First-principles data

Task: estimate the DFT (r2SCAN) result for the (11-20) ordered Si0.5Ge0.25Sn0.25 surface (P3m1, #156) (slab thickness 6.1 Å, H-passivated).
Answer: ionisation energy 5.2 eV

Q: What does DFT (r2SCAN) give for the (10-11) hexagonal GST124 surface (R-3m, #166) (film thickness 3.7 Å) (remark: doubtful)?
A: The electronic DOS in a window of about ±0.2 eV centered on the Fermi energy is 0.473 states/eV per atom.